Formula	Symmetry	System	Functional	Remark	Lowest principal value of the elastic dipole difference, saddle point minus orientation-averaged ground state (positive = expansive) [eV]	Middle principal value of the elastic dipole difference between the transition state and the orientational average of the ground state, positive for expansion [eV]	Largest principal value of the saddle-point elastic dipole tensor relative to the orientationally averaged ground-state dipole tensor (positive for lattice expansion) [eV]
rutile germanium dioxide	-	migration of the Sb interstitial, path: the lowest for long-range travel, charge +3	r²SCAN	a rival form or path lies close; not checked against measurements	-18.6	1.8	12.1
theta-Al2O3	C2/m	Zr migration by the interstitial mechanism, path: the lowest for long-range travel along one line, charge +2	r²SCAN	a rival form or path lies close; not checked against measurements	-11.5	-5.8	11.3